First-principles data

1. Ca2Pd6Sb in R-3m, (10-14) facet: r2SCAN surface energy 1.17 J/m²
2. C2GdKO6 in C2/c: HSE06 computed least direct gap 6.21 eV, computed band gap with spin-orbit coupling 6.09 eV
3. Zr4TiN5 in C2/m, (201) surface: r2SCAN surface energy 1.84 J/m²
4. Ti2W in C2/m, (001) facet: r2SCAN (remark: on (001), with the saddle 0.85 eV below the gas) barrier to splitting gaseous H2O in r2SCAN 0.00 eV
5. NaCu7In8S16 in I-4: r2SCANh computed band gap 1.17 eV
6. O4SiV2 in Pnma: r2SCAN+U density 4.16 g/cm³, energy above competing phases 27 meV/atom
7. α-tetraphosphorus pentasulfide: r2SCAN+rVV10 energy of formation -0.19 eV per atom [experiment: formation enthalpy -72.8 kcal/mol (298 K)]
8. C2InTaTi2 in P6_3/mmc: r2SCAN net moment 0.00 μB per atom
9. MgPRu2 in Cmcm, (010) facet: r2SCAN adsorption energy of H2O by r2SCAN -0.78 eV, adsorption energy of NH3 by r2SCAN -0.75 eV, adsorption energy of H2O less that of NH3 by r2SCAN -0.023 eV
10. GaPS2Se2 in P222: HSE06+D3 computed least direct gap 2.85 eV, computed band gap with spin-orbit coupling 2.55 eV, density 3.50 g/cm³, energy above competing phases 59 meV/atom
11. GaLiZn3 in Cmcm: r2SCAN elongation of the equilibrium shape 1.07, flatness of the equilibrium shape 1.25, share of the equilibrium shape on its main form of face 40 %, mean surface energy of the equilibrium shape 0.77 J/m², formation energy of a 5 nm particle -0.031 eV per atom, sphericity of the equilibrium shape 0.93
12. Sc2InN in P63/mmc, (0001) surface: the study of adsorption in HSE06 (starting from r2SCAN's structures) adsorption energy of CO by HSE06 -2.75 eV